Hf3Zr in Imm2 | PBE | formation energy: 0.00 eV/atom
Mg2CdZn3O6 in Cm, monoclinic | SevenNet-l3i5 (machine-learned potential) | formation energy: -1.75 eV/atom
Y4As2Se3 in P-6m2 | LDA | formation energy: -1.45 eV/atom
InGaAl2P4 in Cm | PBE+D3(BJ) (remark: doubtful: it includes the strain energy of another functional's geometry) | formation energy: -0.42 eV/atom
ordered In0.75Ga0.25Se in Pm, monoclinic | MACE-MPA-0+D3(BJ) (machine-learned potential) | formation energy: -0.52 eV/atom
CaHF in F-43m, cubic | r2SCAN (remark: doubtful: it includes the strain energy of another functional's geometry) | formation energy: -2.44 eV/atom
Mg2ZnCd3O6 in Cm, monoclinic | PBEsol | formation energy: -1.59 eV/atom
CoNiSi4 in Pmmn | PBE | formation energy: -0.45 eV/atom
ordered AgAsS1.5Te1.5 in Cm, monoclinic | LDA | formation energy: 0.02 eV/atom
LaScGe2Si2 in P2, monoclinic | PBEsol (remark: doubtful: it includes the strain energy of another functional's geometry) | formation energy: -0.49 eV/atom
ordered In0.8Ga0.2Sb0.2As0.8 in Imm2, orthorhombic | LDA | formation energy: -0.20 eV/atom
CsZnBAsPO8 in P1, triclinic | PBE (remark: doubtful: it includes the strain energy of another functional's geometry) | formation energy: -1.86 eV/atom
ordered NiP0.5As0.5 in P-6m2, hexagonal | r2SCAN (remark: doubtful: it includes the strain energy of another functional's geometry) | formation energy: -0.34 eV/atom
Ruddlesden-Popper Rb2CdCl4 | MACE-MPA-0 (machine-learned potential) | formation energy: -1.72 eV/atom
TiSn3S4Se4 in C2/m, monoclinic | r2SCAN | formation energy: -0.65 eV/atom
RuCuAl4 in R-3m, rhombohedral | SevenNet-l3i5 (machine-learned potential) | formation energy: -0.31 eV/atom
ordered Sn0.5Ge0.5Se in Pmc21, orthorhombic | PET-MAD-S 1.6 (machine-learned potential) (remark: doubtful: it includes the strain energy of another functional's geometry) | formation energy: -0.30 eV/atom
Hf2Ti4C3N3 in Cm, monoclinic | PBEsol | formation energy: -1.44 eV/atom
AuIn4 in C2/m, monoclinic | PBEsol | formation energy: -0.06 eV/atom
MoSeTe in Pm, monoclinic | optB88-vdW (remark: doubtful: it includes the strain energy of another functional's geometry) | formation energy: -0.31 eV/atom
YLuTa2O8 in P2, monoclinic | r2SCAN (remark: doubtful: it includes the strain energy of another functional's geometry) | formation energy: -3.55 eV/atom
La2Al3Ru in R-3m, rhombohedral | PET-OMat-S (machine-learned potential) | formation energy: -0.46 eV/atom
In2GaSe2S in Cm, monoclinic | PET-OMAD-S+D3(BJ) (machine-learned potential) | formation energy: -0.50 eV/atom
ordered TaW0.5Mo1.5 in Amm2, orthorhombic | PBE | formation energy: -0.08 eV/atom
AgAlSeS in I212121 | WC (remark: doubtful: it includes the strain energy of another functional's geometry) | formation energy: -0.67 eV/atom
Rb4HCl3 in P4/mmm | PBE+D3 (remark: doubtful: it includes the strain energy of another functional's geometry) | formation energy: -1.59 eV/atom
Sr5P3O12 in P-1, triclinic | TPSS (remark: doubtful: it includes the strain energy of another functional's geometry) | formation energy: -2.35 eV/atom
ordered AlP0.75As0.25 in Cm, monoclinic | PBE (remark: doubtful: it includes the strain energy of another functional's geometry) | formation energy: -0.61 eV/atom
VW2Si4Ge2 in Cm | r2SCAN | formation energy: -0.19 eV/atom
ScInGaN3 in P3m1, trigonal | PET-OMat-S+D3(BJ) (machine-learned potential) | formation energy: -0.69 eV/atom
HfTi2Si3O12 in P1, triclinic | MACE-MPA-0 (machine-learned potential) | formation energy: -3.10 eV/atom
CdBiS2Br in C2/m, monoclinic | LDA (remark: doubtful: it includes the strain energy of another functional's geometry) | formation energy: -0.71 eV/atom